When SmRh3O6 (space group #12) is calculated with r2SCAN, the bulk modulus is 145 GPa.
We ran HSE06 on nickel(III) oxide (space group #12) and found that its largest atomic moment is 1.68 μB, its magnetisation is 0.00 T and its lead of parallel spins over the best other order is -63 meV per magnetic atom.
We ran r2SCAN on Sc2Si3O9 (space group P-1) and found that its density is 3.29 g/cm³, its energy above competing phases is 22 meV/atom and its cohesive energy is 6.73 eV/atom.
We ran Boltzmann equation in PET-MAD, on a structure that the potential relaxed and DFT didn't on CdZnSe2 (space group #115) (temperature: 300) and found that its mean lattice thermal conductivity at 300 K by the Boltzmann equation in a learned potential is 7.69 W/(m K), its lattice thermal conductivity in its best direction at 300 K by the Boltzmann equation in a learned potential is 8.05 W/(m K), its lattice thermal conductivity in its worst direction at 300 K by the Boltzmann equation in a learned potential is 6.99 W/(m K), its ratio of the best direction's lattice thermal conductivity to the worst's at 300 K by the Boltzmann equation in a learned potential is 1.15, its mean lattice thermal conductivity with one isotope of each element at 300 K by the Boltzmann equation in a learned potential is 7.87 W/(m K) and its mean width of the phonons, as a share of their frequency, at 300 K by the Boltzmann equation in a learned potential is 1.72 %.
When CsKFe2Si2O8 (space group #4) is calculated with r2SCAN+U+rVV10, the shear modulus is 23 GPa and the Young's modulus is 56 GPa.
We ran the Boltzmann equation for a metal (r2SCAN, scaled by Ziman's formula, with PBEsol's spin-orbit correction) on In3AsTe2 (space group #164) (spin-orbit: if heavy) and found that its phonon-limited resistivity at 77 K by Ziman's formula in r2SCAN, with any correction for spin-orbit coupling is 3.18 μΩ cm.
When the (011) surface of CaMnAlF7 (space group P2/m) is calculated with r2SCAN+U (remark: may be polar), the surface energy is 0.7 J/m2.
When Cs5RbIn2Bi2As2 (space group #8) is calculated with r2SCAN+rVV10, the shear modulus is 6 GPa and the Young's modulus is 16 GPa.